First-principles data

We ran r2SCAN+rVV10 on C28H18Cl6 (P-1) and found that its average volume per atom is 11 Å3/atom.
We ran r2SCAN+SOC on Rb3LiSi4 (Pnma) and found that its energy separation of the spin-split valence bands is 0.00 meV, its coefficient α of the SOC-induced valence-band spin splitting is 0.00 eV Å, its conduction-band spin splitting is 0.00 meV and its conduction-band spin-splitting coefficient α is 0.00 eV Å.
When AgTe (Pnma) is calculated with HSE06, the calculated direct band gap is 0.86 eV, the calculated band gap including spin-orbit coupling is 0.74 eV and the calculated direct band gap with SOC is 0.74 eV. In the lab, it shows a band gap of 0.73 eV (orthorhombic).
We ran r2SCAN+rVV10 on CeGaBr (P-3m1) and found that its average volume per atom is 28 Å3/atom.